Calculations on PtVO₄ (space group #109) with hybrid DFT (HSE06) yield a formation energy of -1.56 eV/atom.
Calculations on Cs₃GeSe₃ (space group #15) with r2SCAN+rVV10 yield a formation energy of -1.21 eV/atom.